Calculated properties

r2SCAN, with independent particles gives Zr5CoSb3 in P63/mcm a film extinction coefficient at 193 nm of 2.52, a film RI at 193 nm of 1.76 and a film thickness required to reach an optical density of 3 at 193 nm of 42 nm. HSE predicts that AgPRbS3 in P2_1/c has a calculated minimum direct band gap of 3.46 eV and a calculated band gap including spin-orbit coupling of 3.31 eV. r²SCAN predicts that K4Fe2O5 in P21/c has a mean atomic volume of 17 Å^3/atom. r²SCAN predicts that the (0001) FeNb3S6 surface in P6_322 has a surface energy of 0.6 J/m^2.